Compound  Space group  System  Method  Density of states N(E) averaged over approximately EF ± 0.4 eV [states/eV per atom]
Sc4Ru3Pd  #123  neutral palladium monovacancy, 32-atom cell  DFT (r2SCAN)  0.557